DFT results

Task: estimate the r2SCAN result for an O_i (q = 0) center in BaIr2O6 [#162] (27-atom cell).
Answer: electronic DOS in a window of about ±0.4 eV centered on the Fermi energy 0.550 states/eV per atom

Q: What does HSE03 give for a V_Ge (q = 0) center in Sc6Ge2PS3 [#12] (36-atom cell)?
A: The electronic DOS in a window of about ±0.4 eV centered on the Fermi energy is 0.260 states/eV per atom.

Q: What does r2SCAN give for a V_Nb (q = 0) center (site 2 of 3) in Zr2Nb5C3 [#166] (40-atom cell)?
A: The electronic DOS in a window of about ±0.4 eV centered on the Fermi energy is 0.685 states/eV per atom.

Q: What does GAM give for a Ti_Pt center in L12-ordered Fe3Pt (1 in 8) (remark: doubtful)?
A: The electronic DOS in a window of about ±0.4 eV centered on the Fermi energy is 1.021 states/eV per atom, the spin polarisation near the Fermi level is -71.25 %, the net spin magnetisation per cell is 70.45 μ_B and the max. atomic spin moment ms is 2.942 μ_B.

Q: What does r2SCAN+rVV10 give for a V_Zr (q = 0) center (site 1 of 2) in Zr2TiNb3N6 [#156] (48-atom cell)?
A: The electronic DOS in a window of about ±0.4 eV centered on the Fermi energy is 0.358 states/eV per atom.

Q: What does r2SCAN give for Ni substituting for Pd (10-fold site) in ScPdSn [P-62c] (1 in 12)?
A: The electronic DOS in a window of about ±0.4 eV centered on the Fermi energy is 0.369 states/eV per atom.

Q: What does HSE12s give for HfNb2Ti3C6 [C2/m]?
A: The electronic DOS in a window of about ±0.4 eV centered on the Fermi energy is 0.218 states/eV per atom.

Task: estimate the r2SCAN+SOC result for an In_Ga center in WNi6Ga [#123] (1 in 4).
Answer: electronic DOS in a window of about ±0.4 eV centered on the Fermi energy 0.694 states/eV per atom

Task: estimate the HSE06 result for a V_Nb (q = 0) center (site 2 of 4) in Nb7Mo [#123] (32-atom cell).
Answer: electronic DOS in a window of about ±0.4 eV centered on the Fermi energy 1.026 states/eV per atom

Q: What does HSE06 give for an Ag_Ge center in niobium digermanide [#153] (1 in 18)?
A: The electronic DOS in a window of about ±0.4 eV centered on the Fermi energy is 0.266 states/eV per atom.

Q: What does HISS give for a Co_i (q = 0) center in Ba3Co4Ge4 [#217] (33-atom cell) (remark: doubtful: a missing or small moment may come from starting with too little spin, or none)?
A: The electronic DOS in a window of about ±0.4 eV centered on the Fermi energy is 0.484 states/eV per atom.

Task: estimate the r2SCAN+SOC result for a V_Ga (q = 0) center in Ca2InGaN2 [#99] (24-atom cell).
Answer: electronic DOS in a window of about ±0.4 eV centered on the Fermi energy 0.304 states/eV per atom